According to revPBE+D3, alpha-Cr2Zr has a local spin moment on Cr of 0.00 Bohr magnetons.
According to BEEF-vdW, delafossite InCuO2 has a heat of formation of -1.16 eV/atom.
According to r²SCAN+rVV10, antifluorite Na2S (Fm-3m) has a K_0 of 32 GPa. When Na2S (Fm-3m) is measured, the bulk modulus is 49.4 GPa (antifluorite).
According to r²SCAN+rVV10, cubic SrF2 (Fm-3m) has an elastic tensor component C33 of 131 GPa, an elastic tensor component C44 of 33.8 GPa and an elastic tensor component C66 of 33.8 GPa. Experiment gives it a C44 of 31.28 GPa (fluorite, single crystal, 300 K, ultrasonic).